First-principles data

## V2RhCo (P4/mmm)
SCAN+rVV10 results
density of states within about 0.2 eV of the Fermi level: 1.111 states/eV per atom
mean Fermi velocity: 3.325 10⁵ m/s

## ZrCr2B4 (Immm, No. 71), keeping the TaCr2B4 lattice
r2SCAN results
theoretical band gap: 0.00 eV